Computed values

| Compound | System | Theory | Remark | Result |
|---|---|---|---|---|
| hydroxylated m-HfO2(-111) with terminal and bridging OH coverages of 2.3 and 2.3 nm⁻² | surface O atom (bonded to 3 Hf, and to Al of the adsorbate; 1.6 Å below the adsorbate-free surface's top heavy atom) beside the adsorbed product of the step O-H* + O-AlMe(OiPr)* → (O)2Al(OiPr)* + CH4 (earlier: AlMe2(OiPr) monomer binds at O-H and loses Me as CH4), surface coverage 0.76 nm⁻² | PBEsol ΔSCF on r2SCAN+rVV10 geometries | its lab check passed, but had no case like this; the product may have lower forms | binding energy Eb of the oxygen 1s level with respect to the vacuum level of the surface without adsorbates (calibrated to one measured line) 535.49 eV; O 1s core-level shift with respect to the substrate line 0.14 eV |
| amorphous SiO2 with 4.1 OH per nm² | surface O atom (bonded to Si, and to Ru of the adsorbate; 1.1 Å below the adsorbate-free surface's top heavy atom; one of 2 alike) beside the adsorbed product of the step O-H* + O-Ru(EtCp)* → (O)2Ru* + EtCpH (earlier: Ru(EtCp)(dmpd) binds at O-H and loses dmpd as Hdmpd; dmpd = 2,4-dimethylpentadienyl), coverage 0.69 per nm² | r2SCAN ΔSCF on r2SCAN+rVV10 geometries | its lab check passed, but had no case like this; one small patch, and a learned potential made the glass; the surface is metastable, as it has a lower form; the product may have lower forms | binding energy Eb of the oxygen 1s level with respect to the vacuum level of the surface without adsorbates (calibrated to one measured line) 536.63 eV; O 1s core-level shift with respect to the substrate line -1.57 eV; O 1s initial-state shift vs. the substrate line -0.79 eV; final-state (screening) contribution to the O 1s binding energy shift from the substrate line -0.78 eV |